DFT results

ZnInGaO4 [R3m], P_Zn center, ordered approximant, 1e20 defects/cc, each with charge +3, excl. free-carrier scattering, directional avg.; r2SCAN + T-matrix and Boltzmann transport (remark: this method missed its lab check on dopants that give free carriers; the real, disordered material conducts heat much less well); lattice thermal conductivity at 300 K (with only the defect's mass change) 23.8 W/(m K)
free-standing (-101) slab of monoclinic (P21/c) HfO2 with 8 cation layers, with 3 adsorbed HCl per face in a 35 Å² surface unit cell; one-shot HSE06 on r2SCAN+rVV10 orbitals and geometries (remark: not checked against measurements); surface energy (mean of both faces, relative to the crystal and free HCl at 0 K) -0.12 J/m²; energy relative to the bulk monoclinic (P21/c) phase and free HCl at 0 K -33.9 meV per cation; energy change from the bare film (per HCl taken up, negative if favorable) -1.153 eV
splitting of surface-bound CH3CH(CH3)OH into surface-bound CH3C(CH3)OH and H on the ruthenium (0001) surface already carrying 1.9 ethylcyclopentadienyl ligands per square nanometer, lateral cell area: 1.59 nm²; rev-vdW-DF2; C-H distance in the transition state (breaking bond) 1.57 Å; magnitude of the transition state's imaginary frequency (rigid slab) 947 cm-1; net Bader charge on the adsorbate in the transition state -0.20 e; zero-point correction to the forward barrier -0.17 eV
SiF3(OSiH3) + H2O → SiH3(OH) + SiF3(OH) (in water), 1 molar in pure water, molecules treated as undissociated, explicit solvent omitted; DLPNO-CCSD(T)/CBS//B3LYP-D4 plus ωB97M-V/SMD solvation (remark: checked against only a few measurements); Gibbs energy of reaction at 25 °C 4.0 kJ/mol
gas-phase dissociation SiH3(SiMe3) → SiH2(SiMe3) + H; ωB97M-V//ωB97X-D3(BJ) (remark: not checked against measurements); bond dissociation energy at 0 K 3.77 eV
rhombohedral P, DFT-r2SCAN optimised crystal structure; HSE (remark: without dispersion, so weakly bound layers or chains may lie too far apart); product ρλ of resistivity and mean free path (constant mean free path, along a) 46.2 ×10⁻¹⁶ Ω m²; product ρλ of resistivity and mean free path (constant mean free path, along c) 61.8 ×10⁻¹⁶ Ω m²; product ρλ of resistivity and mean free path (constant mean free path, from the conductivity's mean over directions) 50.4 ×10⁻¹⁶ Ω m²
GaN [P6_3mc], Frank–Shockley partial dislocation, Burgers vector 1/6⟨2-203⟩, line along ⟨11-20⟩, fault plane (0001), core structure: 5/7 ring, with every atom fourfold, dipole array with cores 16 Å apart; HSE06 on r2SCAN geometries (remark: not checked against measurements); line energy (core, elastic and stacking fault parts, mean of the Ga and N cores) 2.105 eV/Å
CHCHCHCHCHC* → CHCHCH* + CHCHC* on N/Ti-terminated TiN(100); r2SCAN+rVV10//rev-vdW-DF2 (remark: not checked against measurements); reaction energy (each species adsorbed separately) 1.22 eV
the fcc Rh(111) / 4 atomic planes of hcp Ru(0001) / fcc Rh(111) junction, listed from the bottom up, strained by up to 0.4%, close-packed rows parallel, the two leads twinned; r²SCAN (remark: an idealized interface); interlayer spacing (between the lower Rh and the Ru) 2.16 Å; shortest Rh-Ru distance (between the lower Rh and the Ru) 2.66 Å
wurtzite AlN with B on 4.17% of the cation sites, (0001) film at -3% biaxial strain, one quasi-random Al46B2N48 cell; DFT-LDA (remark: the same calculation in r2SCAN+rVV10 missed its lab check); electromechanical coupling kt² 3.0 %
TiN(111)/Hf0.5Zr0.5O2/TiN(111) heterostructure with an orthorhombic Hf0.5Zr0.5O2 layer, O atom (bonded to 2 Hf at 1.99 to 2.10 Å and 1 Zr at 2.13 Å; 3.6 Å into the orthorhombic Hf0.5Zr0.5O2 from the electrode's outer plane that the polarization points away from) in a stack; PBEsol ΔSCF on r2SCAN geometries (remark: atoms' shifts narrowly missed their lab check; one small model of the interface; the stack's own moments are left out; the shift's zero is unsure by a few tenths of an eV); core-level O 1s binding-energy shift (relative to the mean line 3 to 5.5 Å from the metal in the orthorhombic Hf0.5Zr0.5O2) -0.08 eV; initial-state part of the O 1s shift (relative to the mean line 3 to 5.5 Å from the metal in the orthorhombic Hf0.5Zr0.5O2) -0.06 eV; final-state (screening) part of the O 1s shift (relative to the mean line 3 to 5.5 Å from the metal in the orthorhombic Hf0.5Zr0.5O2) -0.02 eV
InP [F-43m], (110) cleavage; r²SCAN (remark: this method missed its lab check; leaves out plastic flow and lattice trapping); Griffith mode-I fracture toughness (lowest over the crack front's directions) 0.357 MPa m^0.5; Griffith mode-I fracture toughness (highest over the crack front's directions) 0.387 MPa m^0.5
Re on Mo's site beside O on S's site in free-standing monolayer 2H-MoS2; rev-vdW-DF2 (remark: not checked against measurements); formation energy when neutral (from hcp Re, O2 gas, bcc Mo and α-S) 0.67 eV
the gas-phase dissociative ionization e⁻ + GeO(OH) → Ge(OH) + O⁺ + 2 e⁻; ωB97M-V//ωB97X-D3(BJ) (remark: not checked against measurements); thermochemical threshold energy at 0 K 17.82 eV
C [Fd-3m], B_i center, zero net charge, N↑ − N↓ = 1; HSE06 (partly with r2SCAN force constants) + T-matrix (remark: not checked against measurements; leaves out scattering by the defect's spin or reorientation; from a small supercell, whose images affect the defect strongly); resonant phonon-scattering frequency 9.7 THz
V_O near the a-SiO2/a-InGaZnO4 interface, model 2, 1.8 Å into the amorphous SiO2 from interface 1, total charge 0, reaction: Si-Si + HCl → Si-Cl + H-Si; r2SCAN+rVV10 (remark: one path at one site in one model; may include a change elsewhere in the stack; not checked against measurements); energy of the initial state relative to the neutral site alone and HCl in the gas 0.49 eV; energy of the transition state relative to the neutral site alone and HCl in the gas 0.82 eV; energy of the final state relative to the neutral site alone and HCl in the gas -2.76 eV
t-ZrO2, P_O center, using elemental reference phases for the atomic chemical potentials; HSE (remark: not checked against measurements); formation energy with Fermi level at valence band top (charge +1) 4.34 eV; formation energy with Fermi level at valence band top (charge -1) 11.87 eV
Sn-substituted perovskite CaTiO3 (5 Sn on Ti sites per 8 formula units), single stress-free SQS cell, P1; r2SCAN+rVV10 (remark: not checked against measurements); calculated band gap 3.55 eV
initially bare Al(110), after adsorbing 6.7 I per nm², 0.90 nm² cell; r2SCAN+rVV10 (remark: this method missed its lab check on level shifts); work function 4.84 eV; change in work function from the unmodified surface 0.66 eV
clean Mo(110) surface versus an a-SiO2 surface with 4.1 OH groups per nm², initial uptake of (diisopropylamino)silane with no inhibitor, under 10 Pa of precursor; transition-state theory on r2SCAN+rVV10 (no better than guessing on published processes) (remark: this method missed its lab check on sticking probabilities; first steps on ideal surfaces, not a film's selectivity; one patch of a glass that a learned potential made; the reference surface relaxed to a lower form; the slab has a lower form; this approach missed its lab check on selectivity; uptake on Mo(110) may be too high); log10 of the uptake rate on Mo(110) over that on SiO2 (150 °C) 0.0; log10 of the uptake rate on Mo(110) over that on SiO2 (250 °C) 0.4; log10 of the uptake rate on Mo(110) over that on SiO2 (350 °C) 1.2
Σ31 (51-60) twin boundary in WC-type TaN; r²SCAN (remark: a lower structure may exist); shortest N-N distance 2.57 Å; shortest N-Ta distance 1.98 Å; shortest Ta-Ta distance 2.78 Å
gaseous Se(SH), name: (sulfanyl)selenium; B2GP-PLYP-D3(BJ)//ωB97X-D3(BJ) (remark: not checked against measurements); vertical ionization energy 9.06 eV; vertical electron affinity 1.73 eV; adiabatic electron affinity 1.89 eV; anion vertical detachment energy 1.97 eV
gas-phase reaction Hf(OMe)3(OtBu) → Hf(OH)(OMe)3 + Me2C=CH2; CCSD(T)//PBE0-D3(BJ) (remark: not checked against measurements); reaction enthalpy at 298 K 71.8 kJ/mol
Si(100)-(2×1), with one H on each dimer atom, band of the bend of SiH bonded to three Si (mixed with the symmetric Si-C stretch of CH3 bonded to Si; 3 modes per cell) at the reacting site after the step Si-H* + SiMe3Cl → Si-SiMe3* + HCl, 1.2 nm² cell; rev-vdW-DF2 (remark: the product may have lower forms); harmonic wavenumber (intensity-weighted mean) 586 cm-1